DFT results

HSE06 ΔSCF on r2SCAN geometries gives a vacancy of Se next to interstitial H in 2H-WSe2 in P63/mmc (2H polytype, at the measured lattice, charge +1, atom: Se with 3 W at 2.51 to 2.53 Å, 4.2 Å from the defect) (remark: such values missed their lab check, which had only other elements) a Se 3d core-level shift relative to the perfect crystal of 0.49 eV.